When KZnP (P6_3/mmc, #194) is calculated with PBEsol, the minimum optical phonon frequency ω_min at the Γ point (imaginary modes negative) is 59.35 cm^-1. We ran HSE06 on YCu3As2 (P-3m1) (on the lattice of YCu3P2) and found that its minimum optical phonon frequency ω_min at the Γ point (imaginary modes negative) is 111.5 cm^-1. We ran r2SCAN on ordered Mg0.25Zn0.75Se0.5Te0.5 (P3m1, #156) and found that its minimum optical phonon frequency ω_min at the Γ point (imaginary modes negative) is 35.30 cm^-1, its mean κ_lat (T = 300 K) is 7.777 W m⁻¹ K⁻¹, its lattice thermal conductivity κ⊥ (normal to c) at room temperature is 8.365 W m⁻¹ K⁻¹ and its Tr(κL)/3 at room temperature with zero isotopic mass variance is 8.143 W m⁻¹ K⁻¹. When MgCdSi2P4 (I-4) is calculated with PBEsol, the minimum optical phonon frequency ω_min at the Γ point (imaginary modes negative) is 82.50 cm^-1, the average high-frequency dielectric constant is 9.947 and the long-wavelength index of refraction (isotropic average) is 3.154. We ran HSE06+D3(BJ) on laitakarite (Bi4Se2S) (at 3 GPa) and found that its minimum optical phonon frequency ω_min at the Γ point (imaginary modes negative) is 36.80 cm^-1. When CuAu-ordered copper indium disulfide is calculated with WC, the minimum optical phonon frequency ω_min at the Γ point (imaginary modes negative) is 64.66 cm^-1. When hexacelsian (barium aluminum silicate) (P-3, #147) is calculated with rigid-ion Morse (force field), the minimum optical phonon frequency ω_min at the Γ point (imaginary modes negative) is 113.6 cm^-1. When Ca4Sc6O13 (I-43m, #217) is calculated with PBEsol, the minimum optical phonon frequency ω_min at the Γ point (imaginary modes negative) is 50.33 cm^-1, the average high-frequency dielectric constant is 3.214, the long-wavelength index of refraction (isotropic average) is 1.793 and the linear birefringence (e-ray index minus o-ray index) is 0.000. We ran rVV10 on ordered In0.5Ga0.5S0.75Se0.25 (R3m, #160) ((0001)-plane biaxial strain: -1%) and found that its minimum optical phonon frequency ω_min at the Γ point (imaginary modes negative) is 20.13 cm^-1. We ran PBEsol on sulvanite-type Cu3VTe4 (P-43m) and found that its minimum optical phonon frequency ω_min at the Γ point (imaginary modes negative) is 61.37 cm^-1, its mean κ_lat (T = 300 K) is 6.150 W m⁻¹ K⁻¹ and its Tr(κL)/3 at room temperature with zero isotopic mass variance is 6.276 W m⁻¹ K⁻¹. We ran PBEsol on In4Ga3P3As4 (R3m) (-1.5% uniaxial strain along [0001]) and found that its minimum optical phonon frequency ω_min at the Γ point (imaginary modes negative) is 28.98 cm^-1. When KTlGe2Br6 (R3) is calculated with MACE-MPA-0 (machine-learned potential), the minimum optical phonon frequency ω_min at the Γ point (imaginary modes negative) is 30.89 cm^-1. We ran r2SCAN on YSc5AlN7 (R3m, #160) and found that its minimum optical phonon frequency ω_min at the Γ point (imaginary modes negative) is 86.93 cm^-1. When Ga3Al3B2Sb8 (R3m) is calculated with r2SCAN, the minimum optical phonon frequency ω_min at the Γ point (imaginary modes negative) is 26.38 cm^-1. We ran SevenNet-l3i5 (machine-learned potential) on Rb2GeF2Cl4 (I4/mmm, #139) and found that its minimum optical phonon frequency ω_min at the Γ point (imaginary modes negative) is -26.79 cm^-1. We ran PBEsol on In2Ga5N6Sb (R3m, #160) and found that its minimum optical phonon frequency ω_min at the Γ point (imaginary modes negative) is 19.13 cm^-1.